With r²SCAN+rVV10 with HSE06 band edges, we obtain for H on Se's site in As2Se3 (space group C2/m) (on the 4i site with 3 As neighbours at a mean 2.64 Å, with the pure elements as reservoirs) (remark: not checked against measurements) an E_form (EF at midgap) of 0.86 eV and a favored charge state for the Fermi level at the gap center of 1 e.
Calculations on a Si_N center in h-BN (space group #194) (chemical potentials referenced to the elemental phases) with HSE (remark: not checked against measurements) yield an E_form (EF at midgap) of 9.27 eV, a favored charge state for the Fermi level at the gap center of 0.00 e, a defect formation energy at the valence band maximum (q = +3) of 6.51 eV, a defect formation energy at the valence band maximum (q = +1) of 7.16 eV, a defect formation energy at the valence band maximum (q = 0) of 9.27 eV and a defect formation energy at the valence band maximum (q = -1) of 12.22 eV.
Calculations on a Ce_Ti center in rutile (TiO2) (chemical potentials referenced to the elemental phases) with rev-vdW-DF2 with HSE06 band edges (remark: not checked against measurements) yield an E_form (EF at midgap) of 0.62 eV and a favored charge state for the Fermi level at the gap center of 0.00 e.
With HSE, we obtain for a La_Ge center in ordered GeSe0.75S0.25 (space group #2) (ordered alloy, Wyckoff site 2i with 1 S and 2 Se neighbors at an average distance of 2.53 Å, chemical potentials of the pure elements) (remark: a hybrid suits this metal reservoir poorly; not checked against measurements) an E_form (EF at midgap) of -4.25 eV, a favored charge state for the Fermi level at the gap center of 1 e and a defect formation energy at the valence band maximum (q = +1) of -4.98 eV.
Calculations on interstitial C in zinc-blende GaP (space group F-43m) (with the pure elements as reservoirs) with rev-vdW-DF2 with HSE06 band edges (remark: a lower state may be missing; not checked against measurements) yield an E_form (EF at midgap) of 4.76 eV and a favored charge state for the Fermi level at the gap center of 0.00 e.
Calculations on a Ge_In center in ordered In0.125Al0.875N (space group #8) (atomically ordered alloy, each species in equilibrium with its pure elemental phase) with r²SCAN with HSE06 band edges (remark: not checked against measurements) yield an E_form (EF at midgap) of -1.30 eV and a favored charge state for the Fermi level at the gap center of 1 e.
With rev-vdW-DF2 with HSE06 band edges, we obtain for an O_i center in 2H-MoSe2 (space group #194) (chemical potentials referenced to the elemental phases) (remark: a lower state may be missing; not checked against measurements) an E_form (EF at midgap) of -0.13 eV and a favored charge state for the Fermi level at the gap center of 0.00 e.
With rev-vdW-DF2 with HSE06 band edges, we obtain for a B_C center in 3C-SiC (space group #216) (chemical potentials referenced to the elemental phases) (remark: not checked against measurements) an E_form (EF at midgap) of 2.22 eV and a favored charge state for the Fermi level at the gap center of -1 e.
With r²SCAN with HSE06 band edges, we obtain for Au on Hf's site in HfO2 (space group Pca21) (with the pure elements as reservoirs) (remark: not checked against measurements) an E_form (EF at midgap) of 11.38 eV and a favored charge state for the Fermi level at the gap center of -2 e.
Calculations on an Y_Li center in trigonal LiNbO3 (chemical potentials referenced to the elemental phases) with HSE (remark: a hybrid suits this metal reservoir poorly; not checked against measurements) yield an E_form (EF at midgap) of -4.76 eV, a favored charge state for the Fermi level at the gap center of 2 e, a defect formation energy at the valence band maximum (q = +2) of -9.99 eV and a defect formation energy at the valence band maximum (q = +1) of -5.45 eV.
Calculations on a Nb_Ga center in alpha-Ga2O3 (space group #167) (chemical potentials referenced to the elemental phases) with HSE (remark: a hybrid suits this metal reservoir poorly; not checked against measurements) yield an E_form (EF at midgap) of -3.09 eV, a favored charge state for the Fermi level at the gap center of 2 e, a defect formation energy at the valence band maximum (q = +2) of -7.73 eV, a defect formation energy at the valence band maximum (q = +1) of -3.97 eV and a defect formation energy at the valence band maximum (q = 0) of 0.64 eV.
With HSE, we obtain for a Si_In center in InAs (chemical potentials referenced to the elemental phases) (remark: not checked against measurements) an E_form (EF at midgap) of 0.47 eV, a favored charge state for the Fermi level at the gap center of 1 e and a defect formation energy at the valence band maximum (q = +1) of 0.26 eV.
With HSE, we obtain for Cd on Zr's site in ZrO2 (space group Pca21) (with the pure elements as reservoirs) (remark: a hybrid suits this metal reservoir poorly; not checked against measurements) an E_form (EF at midgap) of 7.84 eV, a favored charge state for the Fermi level at the gap center of -2 e, a defect formation energy at the valence band maximum (q = 0) of 10.95 eV and a defect formation energy at the valence band maximum (q = -2) of 13.37 eV.
Calculations on interstitial Cr in AlSb (space group F-43m) (with the pure elements as reservoirs) with r²SCAN+rVV10 with HSE06 band edges (remark: a lower state may be missing; not checked against measurements) yield an E_form (EF at midgap) of 1.64 eV and a favored charge state for the Fermi level at the gap center of 1 e.
Calculations on a Cr_W center in 2H-WSe2 (chemical potentials referenced to the elemental phases) with r²SCAN+rVV10 with HSE06 band edges (remark: a lower state may be missing; not checked against measurements) yield an E_form (EF at midgap) of 0.69 eV and a favored charge state for the Fermi level at the gap center of 0.00 e.
With rev-vdW-DF2 with HSE06 band edges, we obtain for Ta on Sn's site in α-SnO (space group P4/nmm) (with the pure elements as reservoirs) (remark: an unsure finite-size correction; not checked against measurements) an E_form (EF at midgap) of -0.13 eV and a favored charge state for the Fermi level at the gap center of 1 e.
With HSE, we obtain for La on Al's site in MgAl2O4 spinel (space group Fd-3m) (with the pure elements as reservoirs) (remark: a hybrid suits this metal reservoir poorly; not checked against measurements) an E_form (EF at midgap) of 3.14 eV, a favored charge state for the Fermi level at the gap center of 0.00 e, a defect formation energy at the valence band maximum (q = +1) of 2.62 eV and a defect formation energy at the valence band maximum (q = 0) of 3.14 eV.
Calculations on an Au_W center in 2H-WS2 (space group #194) (chemical potentials referenced to the elemental phases) with rev-vdW-DF2 with HSE06 band edges (remark: not checked against measurements) yield an E_form (EF at midgap) of 6.50 eV and a favored charge state for the Fermi level at the gap center of -1 e.
With r²SCAN with HSE06 band edges, we obtain for Sn on Ga's site in zinc-blende GaAs (space group F-43m) (with the pure elements as reservoirs) (remark: not checked against measurements) an E_form (EF at midgap) of 1.03 eV and a favored charge state for the Fermi level at the gap center of 1 e.
With rev-vdW-DF2 with HSE06 band edges, we obtain for a Zn_Ce center in ceria (CeO2) (chemical potentials referenced to the elemental phases) (remark: not checked against measurements) an E_form (EF at midgap) of 9.62 eV and a favored charge state for the Fermi level at the gap center of -2 e.
Calculations on a Hf_In center in InP (chemical potentials referenced to the elemental phases) with rev-vdW-DF2 with HSE06 band edges (remark: not checked against measurements) yield an E_form (EF at midgap) of -0.55 eV and a favored charge state for the Fermi level at the gap center of 1 e.
Calculations on interstitial B in B-Ta2O5 (space group C2/c) (with the pure elements as reservoirs) with HSE (remark: a lower state may be missing; not checked against measurements) yield an E_form (EF at midgap) of -3.51 eV, a favored charge state for the Fermi level at the gap center of 3 e, a defect formation energy at the valence band maximum (q = +3) of -10.65 eV and a defect formation energy at the valence band maximum (q = +2) of -6.49 eV.
Calculations on an As_Ba center in rhombohedral BaTiO3 (space group #160) (chemical potentials referenced to the elemental phases) with rev-vdW-DF2 with HSE06 band edges (remark: not checked against measurements) yield an E_form (EF at midgap) of 4.85 eV and a favored charge state for the Fermi level at the gap center of 1 e.
Calculations on a Ru_Sn center in cassiterite (SnO2) (chemical potentials referenced to the elemental phases) with rev-vdW-DF2 with HSE06 band edges (remark: not checked against measurements) yield an E_form (EF at midgap) of 2.08 eV and a favored charge state for the Fermi level at the gap center of 1 e.
Calculations on a Rh_C center in C (space group #227) (chemical potentials referenced to the elemental phases) with HSE (remark: a hybrid suits this metal reservoir poorly; not checked against measurements) yield an E_form (EF at midgap) of 9.52 eV, a favored charge state for the Fermi level at the gap center of 1 e, a defect formation energy at the valence band maximum (q = +1) of 6.87 eV, a defect formation energy at the valence band maximum (q = 0) of 9.80 eV and a defect formation energy at the valence band maximum (q = -1) of 14.00 eV.
Calculations on a Ti_i center in ordered Hf0.5Zr0.5O2 (space group #2) (atomically ordered alloy, each species in equilibrium with its pure elemental phase) with HSE (remark: a lower state may be missing; a hybrid suits this metal reservoir poorly; not checked against measurements) yield an E_form (EF at midgap) of -0.64 eV, a favored charge state for the Fermi level at the gap center of 3 e, a defect formation energy at the valence band maximum (q = +4) of -11.17 eV, a defect formation energy at the valence band maximum (q = +3) of -8.81 eV, a defect formation energy at the valence band maximum (q = +2) of -5.63 eV and a defect formation energy at the valence band maximum (q = +1) of -1.54 eV.
With rev-vdW-DF2 with HSE06 band edges, we obtain for an As_Ge center in α-GeSe (chemical potentials referenced to the elemental phases) (remark: not checked against measurements) an E_form (EF at midgap) of 0.81 eV and a favored charge state for the Fermi level at the gap center of 1 e.
With r²SCAN with HSE06 band edges, we obtain for a C_O center in wurtzite BeO (space group #186) (chemical potentials referenced to the elemental phases) (remark: not checked against measurements) an E_form (EF at midgap) of 10.37 eV and a favored charge state for the Fermi level at the gap center of -1 e.
With r²SCAN+rVV10 with HSE06 band edges, we obtain for a P_Mo center in 2H-MoS2 (space group #194) (chemical potentials referenced to the elemental phases) (remark: not checked against measurements) an E_form (EF at midgap) of 5.04 eV and a favored charge state for the Fermi level at the gap center of -1 e.
With r²SCAN with HSE06 band edges, we obtain for an Al_Ga center in GaN (chemical potentials referenced to the elemental phases) (remark: not checked against measurements) an E_form (EF at midgap) of -1.92 eV and a favored charge state for the Fermi level at the gap center of 0.00 e.
Calculations on a P_Si center in Si (chemical potentials referenced to the elemental phases) with HSE (remark: not checked against measurements) yield an E_form (EF at midgap) of -0.07 eV, a favored charge state for the Fermi level at the gap center of 1 e and a defect formation energy at the valence band maximum (q = +1) of -0.64 eV.
With r²SCAN with HSE06 band edges, we obtain for a H_O center in cubic SrTiO3 (space group #221) (chemical potentials referenced to the elemental phases) (remark: not checked against measurements) an E_form (EF at midgap) of 2.79 eV and a favored charge state for the Fermi level at the gap center of 1 e.